First-principles data

At the hybrid DFT (HSE06) level, a complex of an Y-on-Hf substitution and an In-on-Hf substitution in monoclinic hafnium(IV) oxide (P2_1/c, no. 14) (charge -1, spin 1/2, about C1 symmetry, nucleus: O with 4 Hf at 2.14 to 2.26 Å, 2.69 Å from the atom with the most spin) (remark: this charge is never the stable one) shows a ¹⁷O A-tensor eigenvalue of smallest magnitude of 0.18 MHz, an oxygen-17 hyperfine interaction tensor eigenvalue with the middle absolute value of 0.26 MHz, an oxygen-17 hyperfine interaction tensor eigenvalue farthest from zero of -14.1 MHz and a core contribution to the ¹⁷O Fermi contact term of 3.69 MHz.